With r2SCAN meta-GGA, we obtain for Y3NiAlSe7 (P63) a mass per unit volume of 5.36 g/cm^3, an E_hull (compound itself excluded from the hull) of 18 meV per atom and an E_coh of 4.81 eV atom⁻¹.
Calculations on L21 Fe2TiGa with OFR2 yield a mass per unit volume of 7.96 g/cm^3 and a Fermi-level density of states of 0.84 per eV per atom.